Computed values

Compound  Symmetry  Theory  Largest altermagnetic splitting [eV]  Mean altermagnetic splitting [eV]  Lead of the best altermagnetic order over the best other [meV per magnetic atom]
Ni2CoO3  P63/mmc  r2SCAN+U  0.16  0.018  12.4
BiRuO4  C2/c  r²SCAN  0.52  0.106  20.6
Ni2MoO5  I41/amd  r2SCAN+U  0.18  0.032  7.9
perovskite NdCrO3  -  r2SCAN+U  0.09  0.017  7.2